DFT results

At the r2SCAN+rVV10 level, NaCeP2Se6 [P21/c] shows a cohesive energy of 3.80 eV per atom.